Computed values

Calculations on FeCoPt in Pnma with PET-OMat-S (machine-learned potential) yield a VRH shear modulus G of 104.8 GPa, a Young's modulus (Voigt–Reuss–Hill average) of 268.8 GPa, a Poisson's ratio ν$_{H}$ in the Hill approximation of 0.282, an aggregate compressional wave velocity V$_{P}$ of 4.930 km/s, a transverse wave speed c$_{T}$ in a polycrystalline solid of 2.717 km/s and an elastic-constant Debye temperature T$_{D}$ of 392.9 K. With DFT (r2SCAN), we obtain for Cd4S2SeTe in P-4m2 a VRH shear modulus G of 15.46 GPa, a Young's modulus (Voigt–Reuss–Hill average) of 42.25 GPa, a C11 of 80.98 GPa, a C12 of 32.64 GPa and a C13 of 46.49 GPa. With CHGNet 0.3.0 (machine-learned potential), we obtain for Lu$_{2}$C in R$\bar{3}$m (on the lattice of Y2C) a VRH shear modulus G of 11.89 GPa, a Young's modulus (Voigt–Reuss–Hill average) of 30.78 GPa, a C11 of 94.78 GPa, a C12 of 34.57 GPa, a C13 of 11.91 GPa and a C33 of 14.50 GPa. Calculations on GdScCu$_{4}$ in Pnnm with SevenNet-l3i5 (machine-learned potential) yield a VRH shear modulus G of 18.26 GPa, a Young's modulus (Voigt–Reuss–Hill average) of 51.26 GPa, an ω$_{max}$(Γ) of the simulation cell of 207.4 cm^-1, an energy per atom referenced to the Pmna atomic arrangement of 2.042 meV/atom, a Poisson's ratio ν$_{H}$ in the Hill approximation of 0.404 and an aggregate compressional wave velocity V$_{P}$ of 3.891 km/s. With PET-MAD-S 1.6 (machine-learned potential), we obtain for Sc$_{5}$InN$_{6}$ in P4/mmm a VRH shear modulus G of 149.1 GPa, a Young's modulus (Voigt–Reuss–Hill average) of 356.3 GPa, a C11 of 408.9 GPa, a C12 of 73.84 GPa, a C13 of 106.1 GPa and a C33 of 361.4 GPa. Calculations on VRu2Ga in Pm-3m with PET-MAD-S 1.6 (machine-learned potential) yield a VRH shear modulus G of 102.4 GPa, a Young's modulus (Voigt–Reuss–Hill average) of 263.8 GPa, an ω$_{max}$(Γ) of the simulation cell of 345.5 cm^-1, an energy per atom referenced to the Fm$\bar{3}$m atomic arrangement of 57.84 meV/atom, a Poisson's ratio ν$_{H}$ in the Hill approximation of 0.288 and an aggregate compressional wave velocity V$_{P}$ of 5.875 km/s. With SevenNet-l3i5 (machine-learned potential), we obtain for CoPt$_{3}$Pd$_{4}$ in C2/m a VRH shear modulus G of 61.84 GPa, a Young's modulus (Voigt–Reuss–Hill average) of 168.0 GPa, a Poisson's ratio ν$_{H}$ in the Hill approximation of 0.358, an aggregate compressional wave velocity V$_{P}$ of 4.346 km/s, a transverse wave speed c$_{T}$ in a polycrystalline solid of 2.044 km/s and an elastic-constant Debye temperature T$_{D}$ of 277.7 K. Calculations on Pb$_{2}$HgS$_{2}$Br$_{2}$ in C2/m with rev-vdW-DF2 yield a VRH shear modulus G of 9.93 GPa, a Young's modulus (Voigt–Reuss–Hill average) of 26.07 GPa, a Poisson's ratio ν$_{H}$ in the Hill approximation of 0.313, an aggregate compressional wave velocity V$_{P}$ of 2.355 km/s and a transverse wave speed c$_{T}$ in a polycrystalline solid of 1.228 km/s. Calculations on BaTlO$_{6}$I in P312 with DFT (r2SCAN) yield a VRH shear modulus G of 29.51 GPa, a Young's modulus (Voigt–Reuss–Hill average) of 78.77 GPa, a C11 of 156.5 GPa, a C12 of 96.62 GPa and a C13 of 47.12 GPa. Calculations on Ta$_{3}$Co$_{2}$Cu in P4/mmm with EAM (force field) (remark: doubtful: it relaxed to a cell whose proportions differ from the given one's by over 8%) yield a VRH shear modulus G of 36.97 GPa, a Young's modulus (Voigt–Reuss–Hill average) of 101.6 GPa, a C11 of 200.2 GPa, a C12 of 75.68 GPa, a C13 of 182.3 GPa and a C33 of 274.0 GPa. With PET-OMat-S (machine-learned potential), we obtain for MgTiRh$_{4}$Zn$_{2}$ in I$\bar{4}$m2 a VRH shear modulus G of 71.83 GPa, a Young's modulus (Voigt–Reuss–Hill average) of 187.7 GPa, an ω$_{max}$(Γ) of the simulation cell of 335.6 cm^-1, a relative energy taking the P4/mmm atomic ordering with 100% unlike-species pairs as zero of 9.443 meV/atom, a Poisson's ratio ν$_{H}$ in the Hill approximation of 0.307 and an aggregate compressional wave velocity V$_{P}$ of 5.367 km/s. Calculations on Ag$_{7}$Cu in Fm$\bar{3}$m with SevenNet-0 (machine-learned potential) yield a VRH shear modulus G of 16.77 GPa, a Young's modulus (Voigt–Reuss–Hill average) of 47.47 GPa, a C11 of 107.9 GPa, a C12 of 85.89 GPa, a C44 of 22.27 GPa and a Poisson's ratio ν$_{H}$ in the Hill approximation of 0.415. With SevenNet-l3i5 (machine-learned potential), we obtain for SrNbPS$_{2}$ in P4/mmm a VRH shear modulus G of 24.84 GPa, a Young's modulus (Voigt–Reuss–Hill average) of 67.86 GPa, a C11 of 155.6 GPa, a C12 of 47.65 GPa, a C13 of 44.91 GPa and a C33 of 172.6 GPa. Calculations on In3Bi3Te5Se in Cm with DFT (r2SCAN) yield a VRH shear modulus G of 10.77 GPa, a Young's modulus (Voigt–Reuss–Hill average) of 27.57 GPa, a Poisson's ratio ν$_{H}$ in the Hill approximation of 0.280, an aggregate compressional wave velocity V$_{P}$ of 2.286 km/s and a transverse wave speed c$_{T}$ in a polycrystalline solid of 1.264 km/s. With MACE-MPA-0 (machine-learned potential), we obtain for YSc$_{2}$GaN$_{4}$ in P1 (P1 order with 54% unlike pairs) a VRH shear modulus G of 87.69 GPa, a Young's modulus (Voigt–Reuss–Hill average) of 221.6 GPa, an ω$_{max}$(Γ) of the simulation cell of 626.4 cm^-1, a relative energy taking the Cm atomic ordering with 54% unlike-species pairs as zero of 16.78 meV/atom, a Poisson's ratio ν$_{H}$ in the Hill approximation of 0.263 and an aggregate compressional wave velocity V$_{P}$ of 7.179 km/s. Calculations on La$_{2}$CoAuC in P4/mmm with DFT (PBEsol) yield a VRH shear modulus G of 41.24 GPa, a Young's modulus (Voigt–Reuss–Hill average) of 109.3 GPa, a C11 of 181.7 GPa, a C12 of 57.55 GPa, a C13 of 46.93 GPa and a C33 of 288.1 GPa.